Within PBEsol, PtBi2 (P-3m1) (remark: doubtful: it includes the strain energy of another functional's geometry) is found to have a relative total energy (P31m phase taken as zero) of 25.28 meV per atom.